Calculated properties

Q: What does HSE06 give for platinum germanide (Pt5Ge2) [C2/c]?
A: The density of states within about 0.4 eV of the Fermi level is 0.369 states/eV per atom.

Task: estimate the r2SCAN result for a neutral silicon monovacancy in Y2Cr2CSi2 [C2/m] (28-atom simulation cell).
Answer: density of states within about 0.4 eV of the Fermi level 0.566 states/eV per atom